compound & symmetry & system & method & average DOS within approximately ±0.2 eV of the Fermi level [states/eV per atom] \\
\hline
ZrNbRuC & P-6m2 & (11-20) surface, 7.8 Å film & r²SCAN & 0.498 \\